formula; case; method; remark; ⁷¹Ga quadrupolar coupling constant C_Q [MHz]; electric field gradient asymmetry parameter
glassy Ga2O3; Ga atom (bonded to 4 O at 1.83 to 1.85 Å), defect-free, quenched sample 2; r2SCAN meta-GGA; "such values missed their lab check; a learned potential made the glass"; 12.8; 0.53
a-InGaZnO4 obtained at a quenching rate of 3 K ps⁻¹; "Ga atom (bonded to 4 O; 3.60 Å from the defect) at an O vacancy (charge 0; the missing O was bonded to 2 In, 1 Ga and 1 Zn; nearest metals Zn at 1.5 Å, In at 1.9 Å, Ga at 2.1 Å, In at 3.0 Å and Ga at 3.6 Å)"; r2SCAN meta-GGA; "such values missed their lab check; a learned potential made the glass; includes a lasting rearrangement of the glass"; 19.5; 0.45